[HSE06 hybrid DFT] gallium nitride, Va_N, charge +2, spin 1/2, about C3v symmetry, nucleus: Ga with 4 N at 1.93 to 2.00 Å, 5.3 Å from the atom with the most spin, mean of 3 alike (remark: this charge is never the stable one): quadrupole coupling eQVzz/h of ⁶⁹Ga = 17.3 MHz, field-gradient asymmetry η = 0.39, net spin on the atom (in its Voronoi cell) = 0.003 electrons, net s spin on the atom (in its PAW sphere) = 0.001 electrons, net p spin on the atom (in its PAW sphere) = 0.001 electrons, net d spin on the atom (in its PAW sphere) = 0.001 electrons
[PBEsol on HSE06 geometries] InGaZnO4 (P2/m), Au on Ga's site, Ga and Zn ordered in rows, charge +1, spin 1/2, about Cs symmetry, nucleus: Ga with 5 O at 1.89 to 2.10 Å, 2.1 Å from the atom with the most spin: quadrupole coupling eQVzz/h of ⁶⁹Ga = 20.2 MHz, net spin on the atom (in its Voronoi cell) = -0.004 electrons
[PBEsol on HSE06 geometries] beta-Ga2O3 (C2/m), vacancy of Ga, charge +2, spin 3/2, on the Ga site with 4 O at a mean 1.84 Å, about C1 symmetry, nucleus: Ga with 6 O at 1.90 to 2.11 Å, 1.98 Å from the atom with the most spin (remark: a lower, rearranged state exists; the state is in doubt; the ground state is unsure): quadrupole coupling eQVzz/h of ⁶⁹Ga = 15.4 MHz, net spin on the atom (in its Voronoi cell) = -0.007 electrons